Calculated properties

Task: estimate the r²SCAN result for an atomically thin sheet of WReS2Te2 (remark: doubtful).
Answer: WF 3.64 eV

Task: estimate the MACE-MPA-0+D3(BJ) (machine-learned potential) result for TiSn2S5Se (space group P3m1) (uniaxially strained by +0.75% along [0001]).
Answer: energy relative to the unstrained structure 0.126 meV atom⁻¹ and axial stress under uniaxial loading (tensile positive) 0.244 GPa

Q: What does r²SCAN give for In2TeO (space group R-3m)?
A: The enthalpy of formation is -0.51 eV per atom.

Task: estimate the PBE result for HfZrTi2O8 (space group C222) (-1.5% biaxial strain in the (001) plane).
Answer: calculated band gap 2.18 eV